DFT results

We ran r²SCAN on ScHfN2 (space group P63/mmc) and found that its root-mean-square Fermi velocity is 4.81 10⁵ m/s, its plasma frequency along a is 3.83 eV, its plasma frequency along b is 3.83 eV and its plasma frequency along c is 4.86 eV.

We ran r²SCAN on ZrWTc2 (space group Fm-3m) and found that its root-mean-square Fermi velocity is 6.33 10⁵ m/s, its plasma frequency along a is 4.18 eV, its plasma frequency along b is 4.18 eV and its plasma frequency along c is 4.18 eV.